an O vacancy with added N near the interface of amorphous Al2O3 on amorphous In3GaZn2O8, 2.6 Å into the amorphous In3GaZn2O8 from interface 1 by HSE06 (remark: one site in one model; the defect moves or rebonds away from this site; a lower structure may be missing; includes a wider rearrangement of the stack; not checked against measurements) → passivation reaction energy (negative if exothermic) exchanging atoms with N2 molecules (Fermi level at mid-gap of amorphous In3GaZn2O8) 2.38 eV, passivation reaction energy (negative if exothermic) from NH3, releasing 3/2 H2 (Fermi level at mid-gap of amorphous In3GaZn2O8) 3.49 eV
hydroxylated α-Al$_2$O$_3$(0001) with a bridging OH density of 15.3 nm⁻², band of the antisymmetric deformation of SiH3 bonded to O (2 modes per cell) at the reacting site after the step O-H* + SiH3(NSi2H6) → O-SiH3* + disilazane, slab model with a cell area of 1.4 nm² by r²SCAN+rVV10 (remark: not checked against measurements; the product may have lower forms) → infrared intensity (per cell, field normal to the surface) 41 km/mol